* perovskite (BaTiO$_{3}$)_8 containing 4 Ba-site Na and 4 Ti-site Nb, one quasi-random supercell, σ = 0, SG Cc, pseudocubic setting a ≤ b ≤ c, one domain, 0 K, clamped (constant strain): r2SCAN+rVV10 with PBEsol's Born charges and ε∞ (remark: this method missed its lab check; the cell is polar, so this may be a frozen ferroelectric's response; its force constants are noisier than usual) electric-field-induced polarisation at 1 MV/cm along the softer of the ±a directions 12.61 μC/cm², W$_{st}$ (1 MV/cm, E ∥ a, softer sense) 7.70 J/cm³